Computed values

otherwise H-covered Si(110), band of the symmetric C-H stretch of CH3 bonded to Ge (one mode per cell) at the reacting site before the step CH3* + H* → CH4(g) (at two bonded surface atoms (Ge-CH3 and Ge-H)), 1.3 nm² cell / DFT-PBEsol (remark: not checked against measurements; rough, from few k-points) / in-plane infrared intensity I_x + I_y per cell 0.2 km/mol